Computed values

compound	system	functional	remark	solution energy (taking up β-Ga2O3 and giving off monoclinic HfO2) [eV per Ga]	change on doping in the vacuum-level step (face with the higher vacuum level before doping minus face with the lower vacuum level before doping) [eV]
substrate-free Hf0.5Zr0.5O2 film 6 cation layers thick, cut parallel to the (001) plane of the monoclinic P21/c crystal	Hf and Zr in alternate planes, 2×1 cell, bare, doped with 2 Ga for Hf and 1 O vacancy per 53 Å² cell, dopants in the outermost cation layer at the face with the lower vacuum level before doping	r2SCAN+rVV10	not checked against measurements	-0.163	-0.49